Calculated properties

Task: estimate the result of a mean-field microkinetic model on optB88-vdW//rev-vdW-DF2 (worse than guessing on published processes) for thermal ALD of TiSi2 on Si/Ti-terminated C54-TiSi2(131) (axes a < b < c) from TiBr4, then SiH4, then H2 (doses: 10 Pa for 2 s then 100 Pa for 10 s then 100 Pa for 10 s, with 5 s purges) (remark: this model missed its lab check; some by-products' volatility is assumed; saturation is unsure, as dense layers rebuild the surface).
Answer: ALD window lower temperature limit, 50–400 °C scan 375 °C and upper temperature limit of the ALD window (scanned from 50 to 400 °C) 400 °C

Task: estimate the result of a mean-field microkinetic model on r²SCAN+rVV10//rev-vdW-DF2 (worse than guessing on published processes) for Mo(C6H6)2→SiHCl3→H2 thermal ALD of MoSi2 on Mo/Si-terminated tetragonal MoSi2 (110) (doses: 10 Pa for 2 s then 100 Pa for 10 s then 100 Pa for 10 s, with 5 s purges) (remark: this model missed its lab check; the model has no sink for the precursor's carbon, so any that stays limits growth; some by-products' volatility is assumed).
Answer: ALD window lower temperature limit, 50–400 °C scan 225 °C